Computed values

[PET-OMat-S (machine-learned potential)] Hf2ZnN (P63/mmc) (remark: without LO-TO splitting): ω_max(Γ) = 531 cm-1
[DFT (PBEsol)] Al2ZnGeO6 (R3), on the lattice of Sc2ZnGeO6 (remark: without LO-TO splitting): ω_max(Γ) = 581 cm-1
[GAM] magnesium selenide (P4_2/mnm, tetragonal), +1.6% (100) biaxial strain (remark: without LO-TO splitting): ω_max(Γ) = 288 cm-1
[MACE-MPA-0 (machine-learned potential)] ZnRuCs2C6N6 (Fm-3m, cubic) (remark: without LO-TO splitting): ω_max(Γ) = 2142 cm-1
[HSE06 hybrid DFT] ZnAgAu2 (P4/mmm, tetragonal), at p = 16 GPa (remark: without LO-TO splitting): ω_max(Γ) = 211 cm-1
[SOGGA] RbAu2PSe4 (I222), at 1.5 GPa (remark: without LO-TO splitting): ω_max(Γ) = 421 cm-1
[DFT-LDA] Al4PSb3 (I-42m), on the lattice of Al4AsSb3 (remark: without LO-TO splitting): ω_max(Γ) = 378 cm-1
[r2SCAN meta-GGA] MnCr3Hf2 (R-3m, rhombohedral) (remark: without LO-TO splitting): ω_max(Γ) = 353 cm-1
[DFT (PBEsol)] Mg2SSe (I4_1/amd, tetragonal), at p = 2 GPa (remark: without LO-TO splitting): ω_max(Γ) = 302 cm-1
[PET-OMAD-S (machine-learned potential)] Ga3AlN2Sb2 (Cmm2) (remark: without LO-TO splitting): ω_max(Γ) = 662 cm-1
[BEEF-vdW] KBrF2 (P6_3/mmc, hexagonal) (remark: without LO-TO splitting): ω_max(Γ) = 472 cm-1
[DFT (PBEsol)] Al4InP5 (R3m, rhombohedral), at p = 4.5 GPa (remark: without LO-TO splitting): ω_max(Γ) = 490 cm-1
[r2SCAN meta-GGA] B4P2AsSb (P-4m2, tetragonal) (remark: without LO-TO splitting): ω_max(Γ) = 752 cm-1
[SevenNet-0 (machine-learned potential)] TaNiCuSi2 (I-4m2) (remark: without LO-TO splitting): ω_max(Γ) = 538 cm-1
[DFT (PBEsol)] AlSc2Y3N6 (Cmmm, orthorhombic) (remark: without LO-TO splitting): ω_max(Γ) = 583 cm-1
[GFN1-xTB (tight binding)] SnGe (Pmna), +2% uniaxial strain along [010], other dimensions held (remark: without LO-TO splitting): ω_max(Γ) = 217 cm-1
[PET-OMat-S+D3(BJ) (machine-learned potential)] Zn5Ca3S5Se3 (P3m1, trigonal) (remark: without LO-TO splitting): ω_max(Γ) = 373 cm-1
[SevenNet-0 (machine-learned potential)] YSc3C2S2 (P3m1) (remark: without LO-TO splitting): ω_max(Γ) = 499 cm-1
[DFT (PBEsol)] B5Bi2As2Sb (R3m), +2% biaxial strain in the (0001) plane (remark: without LO-TO splitting): ω_max(Γ) = 653 cm-1
[DFT (PBEsol)] Al3PtWTi (Amm2, orthorhombic) (remark: without LO-TO splitting): ω_max(Γ) = 374 cm-1
[r²SCAN+D3(BJ)-ATM] KNaTl2O2 (Cm) (remark: without LO-TO splitting): ω_max(Γ) = 368 cm-1
[PET-OMat-S (machine-learned potential)] V2SnSrO8 (P-3m1, trigonal) (remark: without LO-TO splitting): ω_max(Γ) = 948 cm-1
[LDA+SOC] In2CuAsTe2 (I-4m2, tetragonal) (remark: without LO-TO splitting): ω_max(Γ) = 213 cm-1
[r2SCAN meta-GGA] Ag3PS4 (Pmn21) (remark: without LO-TO splitting): ω_max(Γ) = 533 cm-1